Computed values

Calculations on Ba5 Ga1 O11 Ru2 (Pnma, No. 62) with DFT-r2SCAN yield a calculated Eg^dir of 0.65 eV.
With DFT-r2SCAN, we obtain for Fe2 Pt1 Ta1 (I-4m2, No. 119) a lightness (L*) of 78, a colour parameter a* of 2, a colour coordinate b* of -2 and a C* value in CIELAB color space of 3.
With DFT-r2SCAN, we obtain for Pd2GaAs (P21/c) a formation energy of -0.5 eV/atom.
With DFT-r2SCAN, we obtain for Bi1 Mo1 Ti4 (C2/m, No. 12) a stiffness matrix element C11 of 188 GPa, a stiffness matrix element C12 of 103 GPa, a stiffness matrix element C13 of 90.4 GPa, a stiffness matrix element C22 of 210 GPa, a stiffness matrix element C23 of 89.7 GPa and a stiffness matrix element C33 of 204 GPa.
With DFT-r2SCAN, we obtain for Zr3Ga2 (P4/mbm) a modulus of rigidity of 71.3 GPa, a modulus of elasticity of 177 GPa, a ν of 0.25, a theoretical density of 6.86 g/cm3, a bulk modulus of elasticity of 116 GPa and a universal anisotropy of 0.47.
With r²SCAN+U, we obtain for Co2 F6 Fe1 (C2/m, No. 12) a conduction-band effective mass of 46.00 mₑ.
Calculations on Nb2 Ti1 V1 (P4/mmm, No. 123) with DFT-r2SCAN yield a quadrupole asymmetry parameter for vanadium of 0.00, an abs(CQ) for V of 0.247 MHz and a highest nuclear quadrupole resonance frequency of vanadium of 0.053 MHz.
With DFT-HSE06, we obtain for Nb2 Se4 Si1 (P2_1/c, No. 14) a calculated Eg^dir of 0.59 eV and a calculated SOC-corrected band gap of 0.46 eV.
Calculations on B4 Fe3 Rh2 Y2 (Fmmm, No. 69) with DFT-r2SCAN yield a maximum ρλ over the transport axes of 93.8 ×10⁻¹⁶ Ω m².
With DFT-r2SCAN, we obtain for Au1 La1 Pd6 (P4/mmm, No. 123) a DOS at EF with SOC of 0.57 per eV per atom.
Calculations on Cu2CdO4 (I41/a) with DFT-r2SCAN yield a modulus of rigidity of 56.4 GPa, a modulus of elasticity of 150 GPa, a ν of 0.33, a theoretical density of 6.75 g/cm3, a bulk modulus of elasticity of 144 GPa and a universal anisotropy of 0.90.
Calculations on RbPuO3 (Pm-3m) with DFT-r2SCAN yield a spacing between the uppermost valence band and the next one of like spin of 0.32 eV.
Calculations on Ag1 Cu2 F6 (C2/m, No. 12) with r²SCAN+U yield a total magnetic moment per atom of 0.0 μ_B/atom.
With DFT-r2SCAN, we obtain for Ga3 Y4 Zn1 (Imm2, No. 44) a modulus of rigidity of 43.1 GPa, a modulus of elasticity of 107 GPa, a ν of 0.24, a theoretical density of 5.49 g/cm3, a bulk modulus of elasticity of 69.4 GPa and a universal anisotropy of 0.80.
Calculations on Li2CN2 (I4/mmm) with DFT-r2SCAN yield a ratio of bulk to shear moduli (K/G) of 3.40, a longitudinal sound velocity vL of 6.92 km/s, a transverse sound velocity of 3.18 km/s, a mean acoustic wave velocity of 3.58 km/s, a Debye temperature of 471 K and a minimum lattice thermal conductivity of 1.4 W/m·K.
Calculations on Ca1 Rh8 Sr3 (R3m, No. 160) with DFT-r2SCAN yield a modulus of rigidity of 40.5 GPa, a modulus of elasticity of 109 GPa, a ν of 0.35, a theoretical density of 8.37 g/cm3, a bulk modulus of elasticity of 122 GPa and a universal anisotropy of 0.04.